With r2SCAN with HSE06 band edges, we obtain for Li(Zn) in LaOSbZn [P4/nmm, no. 129] (in the growth limit that most favours this defect) (remark: Its formation energy is below zero at every Fermi level, so either the crystal takes up this defect in bulk, or a competing phase that would limit it isn't listed) a defect formation energy at mid-gap of -0.42 eV.